Computed values

Formula	System	Functional	Remark	Log10 of the lowest-barrier hop's rate per second (charge +1, F moves to another place, at 100 °C)	Log10 of the lowest-barrier hop's rate per second (charge +1, F moves to another place, at 250 °C)	Log10 of the lowest-barrier hop's rate per second (charge +1, F moves to another place, at 400 °C)
F on O's site in amorphous InGaZnO4 of low density (4.75 g/cm³)	mean over sites	DD-PBE0 + transition-state theory with r²SCAN prefactors	a learned potential made the glass; not checked against measurements; a lower hop is often missed; one hop doesn't show how mobile it is	-9.3	-2.8	0.8